1. Ti5Te2Se2 (space group C2/m), -3.6% biaxial strain in the (100) plane, other dimensions held: PET-OMAD-S (machine-learned potential) energy relative to the unstrained cell 29.78 meV/atom, mean in-plane stress, positive in tension -7.766 GPa
2. α-Ti (space group P63/mmc), +1.6% biaxial strain in the (0001) plane: GFN1-xTB (tight binding) energy relative to the unstrained cell 8.722 meV/atom, mean in-plane stress, positive in tension 3.899 GPa
3. ordered Mg0.25Zn0.75O (space group P-4m2), +1.5% uniaxial strain along [110]: rigid-ion Morse (force field) energy relative to the unstrained cell 0.361 meV/atom, uniaxial stress, positive in tension 0.685 GPa
4. ordered Si0.5Ge0.5 (space group P-3m1), +2.4% biaxial strain in the (11-20) plane: PET-OMat-S (machine-learned potential) energy relative to the unstrained cell 12.87 meV/atom, mean in-plane stress, positive in tension 3.758 GPa
5. SnSi3 (space group P3m1), +3.6% uniaxial strain along [1-100]: PET-MAD-S 1.6 (machine-learned potential) energy relative to the unstrained cell 9.814 meV/atom, uniaxial stress, positive in tension 3.795 GPa
6. Ti7CN6 (space group R-3m), -1.2% uniaxial strain along [1-100]: PET-MAD-S 1.6 (machine-learned potential) energy relative to the unstrained cell 1.587 meV/atom, uniaxial stress, positive in tension -4.381 GPa
7. α-AlF3 (space group R-3c), +1% biaxial strain in the (0001) plane: PET-OMat-S (machine-learned potential) energy relative to the unstrained cell 0.452 meV/atom, mean in-plane stress, positive in tension 0.575 GPa
8. ordered AlAs0.5Sb0.5 (space group Cm), +1.6% biaxial strain in the (100) plane, other dimensions held: PET-OMat-S (machine-learned potential) energy relative to the unstrained cell 5.556 meV/atom, mean in-plane stress, positive in tension 2.023 GPa
9. cesium sodium gold chloride (Cs2NaAuCl6) (space group I4/mmm), -1.2% biaxial strain in the (110) plane: MACE-MPA-0+D3(BJ) (machine-learned potential) energy relative to the unstrained cell 1.189 meV/atom, mean in-plane stress, positive in tension -0.541 GPa
10. titanium vanadium molybdenum silicide (Ti2VMoSi8) (space group C222), +4.5% shear strain between [100] and [001]: PET-MAD-S 1.6 (machine-learned potential) energy relative to the unstrained cell 11.23 meV/atom, shear stress 6.257 GPa
11. chromium iron nickel phosphide (CrFeNi2P2) (space group P-62m), +3% biaxial strain in the (0001) plane: DFT-PBE (remark: doubtful) energy relative to the unstrained cell 13.49 meV/atom
12. W2Mo2S5Se3, sheet, +3.6% uniaxial strain in its plane, at right angles to a shortest lattice vector, other dimensions held: PET-MAD-S 1.6+D3(BJ) (machine-learned potential) energy relative to the unstrained cell 15.71 meV/atom, uniaxial stress, positive in tension 4.505 N/m